Computed values

compound	symmetry	method	density of states at the Fermi level with spin-orbit coupling [per eV per atom]
Rh₃Sc₂Sn₂	R3m	r2SCAN	0.34
AgAuTe4	P2/c	r2SCAN+rVV10	0.04